Simulation summary

Compound  System  Theory  Remark  Initial-state O 1s binding-energy shift (relative to its element's mean in the defect-free film) [eV]  Initial-state O 1s binding-energy shift (relative to the same atom without the defect) [eV]
a-InGaZnO₄ at a low density of 4.75 g/cm³  O atom (neighbours In at 2.09 Å (which has 5 O), In at 2.12 Å (5 O), In at 2.15 Å (4 O); 2.46 Å from the defect) at an O vacancy (charge 0; the missing O was bonded to 3 In; nearest metals In at 1.7 Å, In at 1.9 Å, In at 2.0 Å, Zn at 3.1 Å and Zn at 3.4 Å)  r2SCAN meta-GGA  not checked against measurements; a learned potential made the glass; with the core hole its sign may differ  -0.17  0.42